## NaBaBi (space group P-62m)
r2SCAN+rVV10 results
B$_{0}$: 27 GPa

## HfTi4P5 (space group R-3m)
r2SCAN results
B$_{0}$: 145 GPa